DFT results

## As2GaIn, PKA on the Ga sublattice, ZB with CuAu ordering, 4 As nearest neighbours, 144-atom cell, 0 K, PKA direction ~3° off [111], 5° off the nearest-neighbour bond, straight-line miss distance 0.2 Å at the As atom 2.5 Å ahead, single run at 13.1 eV
PBEsol on r2SCAN geometries results
remark: not checked against measurements
stored energy of the relaxed damage: 3.06 eV

## cubic InP (indium monophosphide) [F-43m], PKA on the P sublattice, PKA bonded to 4 In, 144-atom supercell, 0 K, recoil along [0.75 0.4 1], 54° from the direction to a bonded neighbor, impact parameter 1.4 Å relative to the P atom 3.9 Å ahead
r2SCAN molecular dynamics results
remark: not checked against measurements
excess energy of the relaxed damaged cell over the undamaged cell following a recoil of 10.9 eV: 3.16 eV
excess energy of the relaxed damaged cell over the undamaged cell following a recoil of 11.9 eV: 3.78 eV
excess energy of the relaxed damaged cell over the undamaged cell following a recoil of 14.3 eV: 5.96 eV

## MoS2, recoiling Mo atom, 2H polytype, bonded to 6 S, 150-atom cell at 0 K, at r2SCAN+rVV10's lattice, kicked about 3° off [0001], 48° from pointing at a bonded neighbour, on a line that passes 0.2 Å from the S atom 4.7 Å ahead
r2SCAN molecular dynamics results
remark: not checked against measurements; run without spin, though a magnetic state lies lower
excess energy of the relaxed damaged cell over the undamaged cell following a recoil of 15.7 eV: 7.30 eV

## InGaZnO4 (indium gallium zinc oxide), PKA on the O sublattice, layered Ga/Zn-ordered phase, axes b < a < c, first shell 2 Ga and 2 Zn, N = 182, 0 K, initial velocity along [0.73 1 0.09], 38° from the nearest neighbour bond, O atom 3.2 Å along the track at 0.5 Å impact parameter
r2SCAN molecular dynamics results
remark: not checked against measurements
excess energy of the relaxed damaged cell over the undamaged cell following a recoil of 15.7 eV: 5.80 eV
excess energy of the relaxed damaged cell over the undamaged cell following a recoil of 17.2 eV: 5.80 eV

## SiO2 (silicon(IV) oxide), PKA on the Si sublattice, α-quartz prototype, PKA CN = 4 (O), N = 180 atoms, T = 0 K, v_0 along [-0.06 -0.94 1 0.29], 48° to a PKA→neighbor bond, impact parameter b = 1.2 Å for O 1.1 Å downrange
r2SCAN molecular dynamics results
remark: not checked against measurements
excess energy of the relaxed damaged cell over the undamaged cell following a recoil of 35.7 eV: 11.90 eV

## WSe2 (tungsten(IV) selenide), PKA on the W sublattice, 2H, 6-fold Se-coordinated, 150 atoms at 0 K, r2SCAN+rVV10 cell, knock-on direction ~3° off [10-10], 65° off a bond direction, 1.5 Å miss distance to the W atom 2.9 Å downstream, E_PKA = 29.7 eV, one trajectory
HSE06 on r2SCAN geometries results
remark: not checked against measurements
stored energy of the relaxed damage: 9.64 eV

## cubic AlSb (aluminium antimonide) [F-43m], PKA on the Sb sublattice, single 13.1 eV recoil event, 4 Al nearest neighbours, 144-atom supercell at 0 K, initial velocity ~3° from [100] and 52° from the vector to one of those neighbours, aimed to miss the Al atom 4.7 Å ahead by 2.0 Å
r2SCAN results
remark: not checked against measurements
stored energy of the relaxed damage: 7.42 eV

## cubic AlAs (aluminium arsenide) [F-43m], PKA on the As sublattice, primary knock-on atom with 4 bonds to Al, given 17.2 eV of kinetic energy along [0.17 -1 0.01], 48° from head-on with a bonded neighbor, aimed 1.6 Å wide of the Al atom 4.4 Å ahead, one 144-atom simulation at 0 K
HSE06 on r2SCAN geometries results
remark: not checked against measurements
stored energy of the relaxed damage: 7.73 eV

## hexagonal AlN (aluminium nitride) [P63mc], PKA on the Al sublattice, WZ, 4 bonds to N, 192-atom cell, 0 K, knock-on ≈3° off [0001], 3° from head-on with a bonded atom, impact parameter b = 0.1 Å to N 1.9 Å ahead, E_PKA = 106 eV, single run
r2SCAN results
remark: not checked against measurements
stored energy of the relaxed damage: 18.89 eV

## cubic GaSb (gallium(III) antimonide) [F-43m], PKA on the Ga sublattice, 6.91 eV PKA bonded to 4 Sb, 144-atom supercell, 0 K, recoil along [0.34 0.92 -1], 49° from the direction to a bonded neighbor, impact parameter 1.1 Å relative to the Ga atom 4.2 Å ahead, single trajectory
RPBE on r2SCAN geometries results
remark: not checked against measurements
stored energy of the relaxed damage: 3.14 eV

## Si2N2O (disilicon dinitride oxide), PKA on the N sublattice, sinoite structure with c < b < a, coordination 3 Si, 200-atom supercell at 0 K, recoil ≈3° away from [001], 63° from the nearest bond vector, path missing the N atom 4.8 Å ahead by 0.2 Å, one trajectory with a 61.6 eV recoil
RPBE on r2SCAN geometries results
remark: not checked against measurements
stored energy of the relaxed damage: 7.28 eV

## cubic GaP (gallium monophosphide) [F-43m], PKA on the P sublattice, primary knock-on atom with 4 bonds to Ga, given 17.2 eV of kinetic energy along [0.17 -1 0.01], 48° from head-on with a bonded neighbor, aimed 1.6 Å wide of the Ga atom 4.2 Å ahead, one 144-atom simulation at 0 K
HSE06 on r2SCAN geometries results
remark: not checked against measurements
stored energy of the relaxed damage: 7.83 eV

## BN (boron nitride), PKA on the B sublattice, hexagonal BN structure, atom with 3 N neighbours, 192 atoms at 0 K, lattice from r2SCAN+rVV10, recoil direction [-0.54 -0.46 1 0.4] (43° from a bond), passing 0.8 Å from the B atom 5.0 Å along the path
r2SCAN molecular dynamics results
remark: not checked against measurements; run without spin, though a magnetic state lies lower
excess energy of the relaxed damaged cell over the undamaged cell following a recoil of 32.6 eV: 14.42 eV

## Sb2Te3 (diantimony tritelluride), PKA on the Sb sublattice, tetradymite-type host, struck atom bonded to 6 Te, 140-atom supercell, 0 K, lattice from r2SCAN+rVV10, kick about 3° from [0001], 53° from a neighbour bond, straight-line path 2.2 Å from the Te atom 4.8 Å ahead, one MD trajectory after a 4.38 eV recoil
RPBE on r2SCAN geometries results
remark: not checked against measurements
stored energy of the relaxed damage: 1.12 eV